When TiCoCuSn (space group #216) is calculated with PET-OMat-S (machine-learned potential), the shear modulus (Hill average) is 35.96 GPa, the Young's modulus (Hill average) is 99.77 GPa, the elastic constant C11 is 170.6 GPa, the elastic constant C12 is 135.7 GPa, the elastic constant C44 is 58.09 GPa and the Poisson's ratio (Hill average) is 0.387.
We ran DFT-LDA on InAl2AsSb2 (space group #156) and found that its shear modulus (Hill average) is 27.52 GPa, its Young's modulus (Hill average) is 70.93 GPa, its elastic constant C11 is 95.49 GPa, its elastic constant C12 is 37.99 GPa, its elastic constant C13 is 32.15 GPa and its elastic constant C33 is 108.2 GPa.